When Ca6S5 (space group #12) is calculated with r2SCAN+rVV10, the Ca–S nearest-neighbor distance is 2.83 angstrom.
When Ir3Si7 (space group #229) is calculated with DFT-r2SCAN, the shortest Si–Si distance is 2.37 angstrom and the Ir–Si nearest-neighbor distance is 2.46 angstrom.